Computed values

Q: What does PBEsol give for diffusion of the Si vacancy along the coincidence interface of tetragonal MoSi2(110) with β-Si3N4(0001) (matched at 3:1 surface cells, rotated by 29.9°, Si3N4 strained by 3.1% and 2.8%) (remark: the same calculation in r2SCAN missed its lab check; an idealized interface)?
A: The segregation energy relative to the same defect in bulk MoSi₂ (negative = favourable) is -0.49 eV.

Q: What does PBEsol give for diffusion of the Si vacancy along the (211) twin boundary in C11b MoSi2 (remark: not checked against measurements)?
A: The segregation energy relative to the same defect in bulk MoSi₂ (negative = favourable) is -1.28 eV.